{"compound": "amorphous SiO2 with 4.1 OH/nm²", "system": "reaction O-H* + O-SnBr3* → (O)2SnBr2* + HBr (later ligand exchange; following O-H* + SnBr4 → O-SnBr3* + HBr; the grafted Sn is bonded to one O of the surface), slab model with a 1.45 nm² lateral cell", "method": "RPBE//r2SCAN+rVV10", "remark": "r2SCAN+rVV10 missed its lab check on barriers; one patch of a glass that a learned potential made", "activation barrier [eV]": 1.38, "reverse barrier (from the adsorbed products) [eV]": 0.28, "overall barrier (largest rise from any state to a later one, desorption included) [eV]": 1.38}